Calculated properties

RuIr2ZnGa2SnGe [Pnn2] by r2SCAN meta-GGA => formation energy -0.32 eV per atom
Co2TiO6 [P21/c] by r2SCAN meta-GGA => formation energy -1.79 eV per atom